Calculations on a freestanding (011)-oriented ZrO₂ thin film 8 cation layers thick, cut from the ferroelectric orthorhombic Pca2_1 phase (polar axis c, with 1 × (O replaced by 2 F) on each face per 38 Å² cell, faces named by its polarization as cut) with r2SCAN+rVV10 (remark: not checked against measurements; the film left that phase as it relaxed, and what it became depends on the search) yield a slab excess energy over the bulk crystal and isolated HF and H₂O at 0 K, divided by the combined area of both faces of 0.609 J m-2, a ΔE vs. bulk m-phase (P21/c) and free HF and H₂O at 0 K of 214.5 meV per cation and a vacuum level step across the film (positive-polarization side minus negative-polarization side) of -0.11 eV.

Calculations on a freestanding (111)-oriented HfO₂ thin film 4 cation layers thick, cut from the ferroelectric orthorhombic Pca2_1 phase (polar axis c, bare) with one-shot HSE06 on r2SCAN+rVV10 orbitals and geometries (remark: not checked against measurements; includes the effect of the field from its faces' net charge) yield a surface excess energy per unit area relative to the parent crystal, averaged over both sides of 1.325 J m-2 and a ΔE vs. bulk monoclinic (P21/c) of 536.1 meV per cation.

Calculations on a freestanding (111)-oriented Hf₀.₅Zr₀.₅O₂ thin film 8 cation layers thick, cut from the ferroelectric orthorhombic Pca2_1 phase (polar axis c, Hf and Zr in alternate planes, with 4 × (O replaced by 2 F) on each face per 45 Å² cell) with r2SCAN on r2SCAN+rVV10 geometries (remark: not checked against measurements; includes the effect of the field from its faces' net charge) yield a slab excess energy over the bulk crystal and isolated HF and H₂O at 0 K, divided by the combined area of both faces of -0.911 J m-2, a ΔE vs. bulk m-phase (P21/c) and free HF and H₂O at 0 K of -106.7 meV per cation and a total-energy change per oxygen atom of the bare film replaced by 2 F, with uptake of HF and release of H₂O (exothermic if negative) of -1.708 eV.

With PBEsol in Quantum ESPRESSO on r2SCAN+rVV10 geometries, we obtain for a freestanding (0001)-oriented film of wurtzite GaN (P63mc, 3 cation layers thick) (bare, faces named by its polarization as cut) (remark: not checked against measurements; the film left that phase as it relaxed, and what it became depends on the search) a surface excess energy per unit area relative to the parent crystal, averaged over both sides of 1.800 J m-2.